Simulation summary

RbN2 in I4/mmm, No. 139 was studied in PET-OMAD-S (machine-learned potential), where its B_0 equals 17 GPa.
A 2D sheet of Ti2Te3S was studied in r2SCAN (remark: doubtful), where its workfunction equals 5.07 eV.
Within PBE+D3, ilmenite NaBiO3 in R-3 is found to have a CBM effective mass of 0.35 m0.
NiMo2 in Fm-3m, No. 225 was studied in r2SCAN, where its atomic volume equals 15.6 Å³/atom.